DFT results

According to DFT (LDA), CsTl2NbTe2Se2 [Fmm2] (remark: doubtful: it includes the strain energy of another functional's geometry) has an energy of mixing from CsTl2NbTe4 and CsTl2NbSe4 in the I-42m structure of -19.42 meV/atom.